DFT results

## HfMo₂O₈ (C2/m)
hybrid DFT (HSE06) results
computed least direct gap: 4.56 eV
computed band gap with spin-orbit coupling: 4.42 eV

## Cs₂O₄Ru (Pnma)
DFT (r2SCAN) results
energy of formation: -1.51 eV/atom

## Mg₃Zr₅ (Pmm2)
r2SCAN, with independent particles results
film's extinction coefficient k at 365 nm: 2.91
film's refractive index n at 365 nm: 2.03

## NO₂Ti₆ (P3̄1m)
r2SCAN with the coupling to phonons results
Sommerfeld coefficient γ in r2SCAN, with any correction for spin-orbit coupling: 24.18 mJ/(mol K²)

## Gd₂NaSe₃ (C2/m)
DFT (r2SCAN) results
largest atomic moment: 7.09 μB
magnetisation: 0.00 T
size of the spin polarisation at Fermi level: 0.00 %
lead of parallel spins over the best other order: -15 meV per magnetic atom

## In₃RbS₅ (P2/m)
hybrid DFT (HSE06) results
computed least direct gap: 2.11 eV

## HfV2O6 (Pbcn)
hybrid DFT (HSE06) results
energy of formation: -2.92 eV/atom

## GaSiS3 (P-31m)
QSGW with the vertex results
band gap by QSGW with the vertex: 2.63 eV
least direct gap by QSGW with the vertex: 3.20 eV